Computed values

## loss of O⁻ from gaseous ReOF2⁻ to give ReF2
ωB97M-V//ωB97X-D3(BJ) results
remark: not checked against measurements; a ground state's spin is unsure
dissociation energy at 0 K: 6.97 eV

## the gas-phase reaction ZnI2 → Zn + I2
CCSD(T)//PBE0-D3(BJ) results
remark: not checked against measurements
reaction enthalpy at 298 K: 276.8 kJ/mol

## H-terminated Si(110) (one H per top-layer Si atom), C atom (in C2H5; bonded to 3 H and C) of reacted C2H4 (turned into C2H5 (with H from the slab, on Si)), surface concentration Γ = 0.80 nm⁻²
r²SCAN ΔSCF on r²SCAN+rVV10 geometries results
remark: other products may be lower
core-level C 1s binding energy (from the vacuum level of the adsorbate-free surface, calibrated to one measured line): 289.43 eV

## vapor-phase abstraction reaction of MoOCl3 with hydrogen atoms producing MoOCl2 and HCl
transition-state theory with Eckart tunneling on PBE0-D3(BJ)//ωB97X-D3(BJ) results
remark: not checked against measurements
log10 of the rate constant in cm³ molecule⁻¹ s⁻¹ (100 °C, high-pressure limit): -11.8
log10 of the rate constant in cm³ molecule⁻¹ s⁻¹ (200 °C, high-pressure limit): -11.6
log10 of the rate constant in cm³ molecule⁻¹ s⁻¹ (300 °C, high-pressure limit): -11.3
log10 of the rate constant in cm³ molecule⁻¹ s⁻¹ (400 °C, high-pressure limit): -11.2

## [Ge(C2H3O2)(OH)3(H2O)] species in an aqueous medium, trigonal bipyramidal, singlet, ligand bound by 1 carboxyl O; ligand, in any protonation state: acetate
ωB97M-V/SMD//B3LYP-D4 with no outer waters results
intrinsic atomic orbital charge on Ge: 1.74 e
intrinsic atomic orbital charge on the acetate ligand: -0.54 e
mean intrinsic atomic orbital charge per hydroxide ligand: -0.47 e
intrinsic atomic orbital charge on the water ligand: 0.22 e
intrinsic atomic orbital charge on the most positive H: 0.447 e

## gaseous GaOCl, name: chlorooxogallium
binary-encounter-Bethe (BEB) theory on Hartree-Fock orbitals with an ωB97M-V threshold results
remark: not checked against measurements
peak total electron-impact ionization cross section: 7.42 Å²
electron energy at the peak of the ionization cross section: 80 eV

## adsorbed N atoms on the Si-terminated IrSi(011) facet (b < a < c setting), in-plane cell area 1.57 nm²
optB88-vdW//rev-vdW-DF2 results
remark: not checked against measurements; the surface itself rearranges; at best metastable in rev-vdW-DF2; the thin slab's top layer has slid
mean formation energy per adsorbate (10.2 per nm², against N2(g)): 0.61 eV
mean formation energy per adsorbate (11.4 per nm², against N2(g)): 0.63 eV

## gaseous Sc(OMe)3, name: trimethoxoscandium
binary-encounter-Bethe (BEB) theory on Hartree-Fock orbitals with an ωB97M-V threshold results
remark: not checked against measurements; Hartree-Fock's electronic state may differ from DFT's
total electron-impact ionization cross section at 10 eV: 0.0540 Å²
total electron-impact ionization cross section at 12 eV: 0.427 Å²
total electron-impact ionization cross section at 15 eV: 1.82 Å²
total electron-impact ionization cross section at 20 eV: 5.00 Å²
total electron-impact ionization cross section at 30 eV: 10.1 Å²
total electron-impact ionization cross section at 50 eV: 14.8 Å²

## La-substituted polar orthorhombic Hf0.5Zr0.5O2 with La on 6.25% of cation sites and 1.56% of the O sites vacant to compensate it, (001) epitaxial film, biaxial strain of -1%, alloy modelled by one Hf15Zr15La2O63 SQS, spatially uniform switching by oxygen transit through the metal planes, via Pbcm
r²SCAN+rVV10 results
mean travel of the anions relative to the cations: 0.690 Å
effective charge of an anion over its travel: -2.01 e

## pair of neutral F and La atoms in vacuum, energy: CM frame, scattering: classical, potential: repulsive part, state: lowest found
scalar-relativistic ωB97M-V results
remark: not checked against measurements
momentum-transfer cross section (at 100 eV): 3.11 Å²
momentum-transfer cross section (at 300 eV): 1.98 Å²
momentum-transfer cross section (at 1000 eV): 0.996 Å²

## [1-100]-tilt symmetric grain boundary on (33-67) in hcp-Ru
r²SCAN + Landauer transport results
remark: this method missed its lab check; may not be converged
specific resistance: 0.553 fΩ m²
mean electron reflection probability: 48.6 %
Landauer conductance per area: 0.8788 ×10¹⁵ S/m²

## the reaction Al(C2H5)Cl* → Al(C2H5)* + Cl* on Al-terminated γ-TiAl(110)
RPBE//rev-vdW-DF2 results
remark: this method puts whole depositions too far uphill
reaction energy (each species adsorbed separately): 0.12 eV

## H-terminated Ge(001)-(2×1), reaction H* + H* → H2(g) (recombinative desorption; both atoms leave one Ge atom) with both atoms from the first of two neighbouring top atoms that aren't dimerised (GeH-H and GeH-H), A = 2.56 nm² per surface cell
transition-state theory on HSE06-D3(BJ)//r²SCAN+rVV10 results
remark: r2SCAN+rVV10 missed its lab check on barriers
log10 of the rate constant of crossing the barrier in s⁻¹ (300 °C): -1.0
log10 of the rate constant of crossing the barrier in s⁻¹ (400 °C): 1.2
log10 of the rate constant of crossing the barrier in s⁻¹ (500 °C): 2.8

## interstitial C at the Σ3 (111)[1-10] symmetric tilt grain boundary in CsCl-type RuAl, 6.49 solute atoms per nm²
r²SCAN + Landauer transport results
remark: this method missed its lab check on pure metals' clean boundaries; the solute hardly binds there; the solute's site lies off the boundary plane; the solute changed the boundary's structure; may not be converged
specific resistance added to the clean boundary's: 0.52 fΩ m²
specific resistance: 2.02 fΩ m²
mean electron reflection probability: 73.7 %
Landauer conductance per area: 0.3651 ×10¹⁵ S/m²

## BaPtSi (space group P213), r2SCAN structure
DFT-HSE06 results
ballistic conductance per area (across the (001) plane): 0.163 ×10¹⁵ S/m²
ballistic conductance per area (across the (110) plane): 0.172 ×10¹⁵ S/m²
ballistic conductance per area (across the (111) plane): 0.175 ×10¹⁵ S/m²

## gas-phase reaction SeBr2 → SeBr + Br
ωB97M-V//PBE0-D3(BJ) results
bond dissociation enthalpy at 298 K: 184.1 kJ/mol
Gibbs energy of reaction at 298 K and 1 bar: 150 kJ/mol
Gibbs energy of reaction at 500 K and 1 bar: 126 kJ/mol
Gibbs energy of reaction at 700 K and 1 bar: 102 kJ/mol

## hydrogenated amorphous silicon-carbon alloy (a-SiC:H) with 42 at.% H (model composition Si40C44H60), reaction Si-CH3 + H2 → Si-H + CH4 of one molecule with one Si-CH3 bond, at one 1.88 Å bond picked for a low transition state and for a low product, with the attacked Si bonded to 2 C and 2 Si, and the leaving C to 3 H and 1 Si at angles of 108°, 109° and 114° to the bond
r²SCAN on r²SCAN+rVV10 geometries results
remark: not checked against measurements; the glass is a bond-switching model
energy of the molecule beside the bond before it reacts (relative to the free gas and the empty glass): 0.62 eV

## (0001)-oriented 4H-SiC with an otherwise H-saturated surface, reaction Br* + H* → HBr(g) (recombinative desorption) at two neighbouring top atoms (Si-Br and Si-H), in-plane supercell area of 0.98 nm²
HSE06-D3(BJ)//r²SCAN+rVV10 results
remark: its k-points omit Γ, so the gap may be too wide
calculated gap of the thin slab with its surface states (before the step): 3.75 eV
highest occupied level of the slab (before the step, relative to vacuum): -6.68 eV
lowest unoccupied level of the slab (before the step, relative to vacuum): -2.93 eV
calculated gap of the thin slab with its surface states (after the step, with any gaseous product gone): 2.11 eV
highest occupied level of the slab (after the step, with any gaseous product gone, relative to vacuum): -5.53 eV
lowest unoccupied level of the slab (after the step, with any gaseous product gone, relative to vacuum): -3.42 eV

## CHF3 on substrate-free monolayer h-BN, 0.74 intact molecules per nm²
ωB97M-V//r²SCAN+rVV10 results
remark: not checked against measurements
adsorption energy (negative if bound): -0.22 eV

## a-InGaZnO (In:Ga:Zn = 3:1:1), O atom (bonded to 3 In; 3.27 Å from the defect) at an O vacancy holding one H (charge +1; as H on metal; the missing O was bonded to 2 In and 2 Zn; nearest metals Zn at 2.0 Å, In at 2.1 Å, In at 2.4 Å, Zn at 2.6 Å and Zn at 3.1 Å)
DFT-r2SCAN results
remark: not checked against measurements; a learned potential made the glass; without the cell's charged background, about 0.2 eV higher per unit of positive charge; with the core hole its sign may differ
initial-state O 1s binding-energy shift (relative to its element's mean in the defect-free film): -0.42 eV
initial-state O 1s binding-energy shift (relative to the same atom without the defect): 0.00 eV

## [Si(C2H4NO2)2(OH)4]²⁻ dissolved in water, octahedral, singlet, ligand bound by 2 amine N; ligand, in any protonation state: glycinate
B3LYP-D4/C-PCM with no outer waters results
shortest bond length from Si to the ligand's amine N: 2.011 Å
longest bond length from Si to the ligand's amine N: 2.066 Å
shortest bond length from Si to hydroxide: 1.740 Å
longest bond length from Si to hydroxide: 1.759 Å

## bare Cu(111) slab, one impact of a neutral 25 eV O atom, launched straight down at a 0 K slab, toward a spot 0.1 Å from the highest Cu atom, on a line 0.10 Å from a top Cu and 1.36 Å from another Cu 2.1 Å below the top
r²SCAN molecular dynamics results
remark: one trajectory, not a mean
greatest depth of the O (below the host's highest atom, negative above it): -1.01 Å
closest approach of the projectile to any Cu atom: 1.05 Å
greatest recoil energy of any of the slab's Cu atoms: 16.33 eV

## a-InGaZnO4 obtained at a quenching rate of 270 K ps⁻¹, O atom (of a hydroxyl; neighbours Zn at 2.09 Å (which has 4 O), In at 2.18 Å (5 O), In at 2.23 Å (5 O); H at 1.027 Å; 1.03 Å from the defect) at interstitial H (charge +1; as a hydroxyl; nearest metals In at 2.4 Å, In at 2.6 Å, Zn at 2.8 Å, Zn at 2.8 Å and Ga at 2.8 Å)
HSE06 on r²SCAN geometries results
remark: such values missed their lab check; a learned potential made the glass; the sign means little, as η is near 1
quadrupole coupling C_Q of ¹⁷O: 3.42 MHz
field-gradient asymmetry η: 0.79

## clean α-Al2O3(0001) surface, Cl atom (in Cl3Hf; bonded to Hf, and to Al of the surface; Cl-Hf 2.67 Å, Cl-surface Al 2.30 Å) of the adsorbed product of the step HfCl4 → HfCl3* + Cl*, surface concentration Γ = 0.73 nm⁻²
HSE06 ΔSCF on r²SCAN+rVV10 geometries results
remark: not checked against measurements; the product may have lower forms
core-level Cl 2p3/2 binding-energy shift (relative to Cl bonded to Hf in gaseous HfCl4): -1.97 eV

## pair of neutral Cu and Hg atoms in vacuum, lowest-energy state found, zero impact parameter, as a function of c.m. collision energy
scalar-relativistic PBE0 results
remark: not checked against measurements
distance of closest approach (at 1 eV): 2.044 Å
distance of closest approach (at 3 eV): 1.880 Å
distance of closest approach (at 10 eV): 1.650 Å
distance of closest approach (at 30 eV): 1.413 Å
distance of closest approach (at 100 eV): 1.142 Å
distance of closest approach (at 300 eV): 0.897 Å

## nitrided SiO2 on Si0.75Ge0.25(110) strained to Si, Si atom (bonded to 4 O at 1.60 to 1.63 Å; 6.2 Å into the amorphous SiO2 from the interface) in a stack
PBEsol ΔSCF on HSE06 geometries results
remark: atoms' shifts narrowly missed their lab check; one small model of the interface; the frozen core made Si's shifts 12% too large in test molecules; includes this model's interface dipole
core-level Si 2p binding-energy shift (relative to the mean line inside the Si0.75Ge0.25): 3.67 eV
initial-state part of the Si 2p shift (relative to the mean line inside the Si0.75Ge0.25): 1.28 eV
final-state (screening) part of the Si 2p shift (relative to the mean line inside the Si0.75Ge0.25): 2.39 eV

## P substituting for one Ti atom at a depth of 1.0 Å in Si-terminated C54 TiSi2(111), unit cell with a < b < c, P leaves the site during geometry optimization
rev-vdW-DF2 results
remark: this method missed its lab check on pure metals; the clean surface is partly reconstructed; metastable, as the impurity lies lower away from the site
substitution energy (P taken from gaseous PH3 minus 3/2 H2, Ti returned to solid Ti): 1.79 eV
segregation energy (from the like site 4.7 Å deep, negative if this site is favored): -1.79 eV

## surface reaction CH2CHCCH(ads) + O(ads) → CHCHCCH(ads) + OH(ads) on Mo(110)
RPBE//rev-vdW-DF2 results
remark: not checked against measurements
reaction energy (each species adsorbed separately): 0.82 eV

## a-InGaZnO (In:Ga:Zn = 1:1:2), O atom (neighbours Zn at 1.94 Å (which has 4 O), Zn at 1.97 Å (4 O), Zn at 1.99 Å (4 O), In at 2.25 Å (6 O)), defect-free, melt-quenched sample 3
DFT-r2SCAN results
remark: not checked against measurements; a learned potential made the glass
initial-state O 1s binding-energy shift (relative to its element's mean in the defect-free film): 0.08 eV

## a-InGaZnO (In:Ga:Zn = 1:2:1), In atom (neighbours O at 2.08, 2.12, 2.12, 2.18 and 2.23 Å; nearest metal Ga at 2.92 Å; 4.0 Å from the defect) at an O vacancy (charge +1; the missing O was bonded to 1 In, 1 Ga and 1 Zn; nearest metals In at 1.9 Å, Zn at 2.0 Å, Ga at 2.6 Å, Ga at 3.7 Å and Ga at 3.9 Å)
DFT-r2SCAN results
remark: a learned potential made the glass; this form is never the stable one in HSE06
net s spin on the atom (in its PAW sphere): 0.001 electrons
net p spin on the atom (in its PAW sphere): 0.000 electrons
net d spin on the atom (in its PAW sphere): 0.000 electrons

## HBr on the Ti-ended clean TiN(111) slab, 1.08 intact molecules per nm²
r²SCAN+rVV10 results
remark: the slab's magnetism is unchecked; the slab's magnetism is probably much exaggerated; at best metastable, as a reacted form is lower in r2SCAN+rVV10
net Bader charge on the adsorbate: -0.15 e
work function change on adsorption: -0.51 eV
magnitude of the adsorbate's Hirshfeld spin moment: 0.15 μB

## C_N at the 180° (21-30) domain wall in wurtzite AlN, kinked IDB* (one kink per 2½ cells) advancing by kink motion, +4% biaxial strain in the plane normal to the polar axis, defect charge -1, wall area per defect 83 Å²
r²SCAN+rVV10 results
remark: not checked against measurements; uncorrected for its images' field, which can attract the wall
binding energy to the wall (positive if they attract): 0.057 eV
size of its energy difference between the two domains: 0.000 eV